bare Cu(111) versus amorphous TiO2 with 4.1 OH per nm², initial uptake of HfCl4 with no inhibitor, precursor at 10 Pa
functional: transition-state theory on r²SCAN+rVV10 (no better than guessing on published processes)
remark: this method missed its lab check on sticking probabilities; first steps on ideal surfaces, not a film's selectivity; one patch of a glass that a learned potential made; the limits are for a further step that takes 1 s or no time; this approach missed its lab check on selectivity; uptake on TiO2 may be too high
lower limit of log10 of the uptake-rate ratio Cu(111)/TiO2 at 150 °C: -3.0
lower limit of log10 of the uptake-rate ratio Cu(111)/TiO2 at 250 °C: -5.5
lower limit of log10 of the uptake-rate ratio Cu(111)/TiO2 at 350 °C: -7.2
upper limit of log10(R_Cu(111)/R_TiO2) for uptake at 150 °C: 0.0
upper limit of log10(R_Cu(111)/R_TiO2) for uptake at 250 °C: 0.0
upper limit of log10(R_Cu(111)/R_TiO2) for uptake at 350 °C: 0.0